Calculated properties

RPBE//r2SCAN+rVV10 predicts that the etch step (*Si)SiH2Cl + HCl(g) → *SiH + SiH2Cl2(g) (HCl breaking the last Si-Si back bond) on Si(111) with a monolayer of H (one on each outermost Si atom) (1.15 nm² cell) (remark: not checked against measurements) has a ΔE_ads prior to reaction (< 0 when bound) of 0.02 eV, a ΔE_rxn with reactants and products at infinite separation of -0.87 eV, a reaction energy from separated reactants to adsorbed products of -0.71 eV and an E_des of the gaseous product of -0.17 eV.